Within DFT (r2SCAN), Na1 Se4 V3 (C2/m) is found to have a volume of 19 Å^3/atom.